Calculated properties

| Formula | Space group | Method | Remark | ΔH_f [eV atom⁻¹] |
|---|---|---|---|---|
| GaAgSeTe | R3m | r2SCAN+D4 | doubtful: it includes the strain energy of another functional's geometry | -0.05 |